compound	symmetry	method	remark	highest Γ-point phonon frequency [1/cm]
Nb₅WCr₄ intermetallic	P4/mmm	PBEsol	without LO-TO splitting	283
SbGa3N4	Cm	PET-OMat-S (machine-learned potential)	without LO-TO splitting	792
Tl₃SbBr₆	Fm-3m	PBEsol	without LO-TO splitting	171
vanadium nickel germanide (VNi₇Ge₂)	I4/mmm	MACE-MPA-0 (machine-learned potential)	without LO-TO splitting	270
Hf2Zr4RuSn2	Amm2	MACE-MPA-0 (machine-learned potential)	doubtful: it relaxed to a cell whose proportions differ from the given one's by over 8%; without LO-TO splitting	168
Zn₄SbP₃Br₄	Cm	PET-OMAD-S+D3(BJ) (machine-learned potential)	without LO-TO splitting	454
Cd3Pb5O8	Cm	MACE-MPA-0 (machine-learned potential)	without LO-TO splitting	463
Nb2BiS6	C2/m	PBEsol	without LO-TO splitting	390
TiMnPdCd	Pmmm	PET-OMat-S (machine-learned potential)	doubtful: it relaxed to a cell whose proportions differ from the given one's by over 8%; without LO-TO splitting	232
GdAu2Ge2	I4/mmm	PET-OMat-S (machine-learned potential)	without LO-TO splitting	256
Li3NbO8	I-42m	PBEsol	without LO-TO splitting	913
ordered Cd₀.₅Hg₀.₅SnS₂	I-42m	MACE-MPA-0 (machine-learned potential)	without LO-TO splitting	229